crystal	symmetry	case	functional	remark	result	experiment
Hf2TaNiSi4	Pm	-	MACE-MPA-0 (machine-learned potential)	-	B_0 164 GPa	-
monoclinic Ge4NiPtRu2	Pm	+2% [100] uniaxial strain, lateral dimensions fixed	AM05	-	electronic DOS in a window of about ±0.4 eV centered on the Fermi energy 0.448 states/eV per atom	-
cubic HfMo	Pm-3m	-	MS2	-	volume 17.8 Å^3/atom	-
Pb2Si	Imm2	at 4 GPa	LAK	-	electronic DOS in a window of about ±0.2 eV centered on the Fermi energy 0.117 states/eV per atom	-
ScIn2GaN4	C2/m	-	revTPSS	-	average electron effective mass 0.11 mₑ	-
B1 ClRb	-	-	GGA-PBE	-	polycrystalline Poisson's ratio ν (Hill average) 0.272; aggregate compressional wave velocity V_P 3.036 km s⁻¹; transverse elastic wave velocity in the polycrystal 1.698 km s⁻¹; θ_D from the mean sound velocity 168.1 K	Poisson's ratio = 0.296 (rock salt, 300 K, Hill average of single-crystal elastic constants, resonance), longitudinal speed of sound = 3.093 km/s (NaCl structure, polycrystal, derived from elastic constants and density, VRH average), transverse speed of sound = 1.65 km/s (298 K), Debye temperature = 161.5 K (NaCl structure, from elastic constants)
orthorhombic Ag2Al2Cu	Immm	biaxially strained by +1% in the (001) plane, cell otherwise fixed	GGA-PBE	-	electronic DOS in a window of about ±0.2 eV centered on the Fermi energy 0.299 states/eV per atom; strain energy per atom 1.966 meV/atom; average in-plane normal stress (+ tensile, − compressive) 2.019 GPa	-
diopside (CaMgO6Si2)	C2/c	+2% (001) biaxial strain	DFT-LDA	-	maximum distance from Ca to its first-shell neighbors 2.772 Å; ε_zz (z normal to the (001) plane) -0.795 %	-
monoclinic IrMn2Pd	C2/m	+1% (001) biaxial strain	GGA-PBEsol	-	magnetization M 0.00 μ_B/atom	-
trigonal CN2NbW2	P3m1	-	DFT-LDA	doubtful: it includes the strain energy of another functional's geometry	formation energy -0.73 eV atom⁻¹	-
NbMnP	Pnma	-	LAK	-	magnetization M 0.81 μ_B/atom	-
rhombohedral CoMo2NiSi2	R-3m	+1% (0001) biaxial strain	GGA-PBEsol	-	ε_zz (z normal to the (0001) plane) -1.108 %	-